First-principles data

alpha-Al2O3 (R-3c), Zn on Al's site next to a vacancy of Al, charge -2, spin 1, about C1 symmetry, nucleus: Al with 6 O at 1.83 to 1.99 Å, 1.92 Å from the atom with the most spin
functional: r2SCAN on HSE06 geometries
quadrupole coupling constant C_Q(²⁷Al): 3.19 MHz
Voronoi spin population of the atom: -0.006 electrons

aluminum nitride, carbon atom occupying a nitrogen lattice site complexed with a zinc atom occupying an aluminum lattice site (C_N–Zn_Al), charge -1, spin 1/2, about C3v symmetry, nucleus: Al with 4 N at 1.86 to 1.90 Å, 4.89 Å from the atom with the most spin, mean of 3 alike
functional: r2SCAN on HSE06 geometries
quadrupole coupling constant C_Q(²⁷Al): -1.62 MHz
Voronoi spin population of the atom: 0.004 electrons